Computed values

reaction TiHCl(g) + e⁻ → TiCl⁺(g) + H⁻(g) + e⁻; CCSD(T)//ωB97X-D3(BJ) (remark: not checked against measurements); thermochemical threshold energy at 0 K: 9.17 eV